Calculated properties

Crystal, Symmetry, System, Method, Result
thallium copper zirconium sulfide Tl2Cu2ZrS4, "P-1, no. 2", "phosphorus incorporated on the sulfur sublattice (3-fold site), on 1 of 12 sublattice sites", BEEF-vdW, substitution energy 1.82 eV
CoGa2Al6 intermetallic, "Immm, no. 71", -, r²SCAN, density of states within about 0.2 eV of the Fermi level 0.225 states/eV per atom